DFT results

Compound  Space group  System  Functional  Result
SbOF₃  P2₁/c  -  r2SCAN+rVV10  nearest-neighbour bond length d(Sb–F) 1.85 Å; nearest-neighbour bond length d(Sb–O) 1.95 Å
MoₓHf₁₋ₓSe₂ (x = 0.85)  R3m  statistically disordered mixed crystal  r2SCAN+rVV10  enthalpy of mixing 42.3 meV atom⁻¹; interaction parameter Ω 0.994 eV per shared site; net spin magnetization 0.03 Bohr magnetons per atom; density ρ 6.99 g/cc; unit-cell volume increase over the Vegard value -0.9 %